Task: estimate the r²SCAN result for Y2HfRh3 (No. 164).
Answer: volume-normalized absorption cross section of a small nanosphere in water (400–700 nm) 20 μm²/μm³ and volume-normalized absorption cross section of a small nanosphere in water (700–1350 nm) 7.5 μm²/μm³

Q: What does r²SCAN give for Y2Sc2BiP (I4mm)?
A: The net magnetic moment μ is 0.0 μB per atom.